At the HSE06 level, a Zn atom (bonded to 2 O at 2.07 to 2.19 Å and 1 Hf at 3.23 Å; 1.7 Å from the defect's centre; 1.9 Å into the amorphous HfO2 from the interface) at an O vacancy (charge 0; 3.1 Å into the amorphous HfO2 from the interface) in a stack of a-HfO2/a-InGaZn4O7 stack (remark: one small model of the interface; includes a wider rearrangement of the stack) shows a zinc partial atomic charge (IAO scheme, ground state) of 1.10 e.